First-principles data

Calculations on tetrakis(dimethylamido)hafnium adsorbed on a full inhibitor layer of p-toluidine (bound by toluidine + OH* → C7H8N* + H2O; 4.2 per nm²), less one molecule per cell, on a-HfO$_2$ with an OH site density of 6.7 sites/nm² (surface cell area 1.19 nm²) with HSE06-D3(BJ)//r2SCAN+rVV10 (remark: not checked against measurements; one patch of a glass that a learned potential made) yield a molecular adsorption energy (negative if bound) of -0.92 eV.